{"compound": "spinel mercury chromium sulfide", "system": "+1.5% [001] uniaxial strain", "method": "CHGNet 0.3.0 (machine-learned potential)", "energy relative to the unstrained cell [meV/atom]": 0.767, "uniaxial stress, positive in tension [GPa]": 0.881}
{"compound": "Sr2CuO3 (distrontium cuprate)", "space_group": "Immm", "system": "+1.5% biaxial strain parallel to (001), zero out-of-plane strain", "method": "PET-OMat-S (machine-learned potential)", "energy relative to the unstrained cell [meV/atom]": 4.134, "mean in-plane stress, positive in tension [GPa]": 2.852}
{"compound": "Al2NP", "space_group": "P3m1", "system": "(10-10) plane strained biaxially by -0.75%", "method": "MACE-MPA-0 (machine-learned potential)", "energy relative to the unstrained cell [meV/atom]": 1.176, "mean in-plane stress, positive in tension [GPa]": -1.658}
{"compound": "La2AuZn", "space_group": "P4/mmm", "system": "+2.4% biaxial strain in the (001) plane", "method": "PET-OMat-S (machine-learned potential)", "energy relative to the unstrained cell [meV/atom]": 7.013, "mean in-plane stress, positive in tension [GPa]": 1.846}